First-principles data

Q: What does SevenNet-l3i5 (machine-learned potential) give for BaGa4O8Sr in F-43m?
A: The mean atomic volume is 14 A^3/atom.